| crystal | case | theory | remark | result |
|---|---|---|---|---|
| Al(dmap)Cl adsorbed on Al-terminated θ-CuAl2(001) | dmap: 1-dimethylamino-2-propoxide | rev-vdW-DF2 | - | longest C-N bond length in the adsorbate 1.49 Å; d(Al–Cl) in the adsorbate 2.19 Å |
| Si(CH3)(OCH(CH2N(CH3)2)(CH3)) adsorbed on Ni(111) | - | rev-vdW-DF2 | - | longest C-N bond length in the adsorbate 1.50 Å |
| Al(N(CH3)2)(C2H5)2 adsorbed on Al-terminated Al3Ti(110) | - | rev-vdW-DF2 | some starts fell apart, so it may be short-lived | longest C-N bond length in the adsorbate 1.48 Å |